First-principles data

Formula, Space group, Case, Theory, Remark, Highest zone-center phonon frequency [cm-1]
alpha-WO3, No. 129, +0.8% biaxial strain parallel to (001), DFT-LDA, without LO-TO splitting, 1031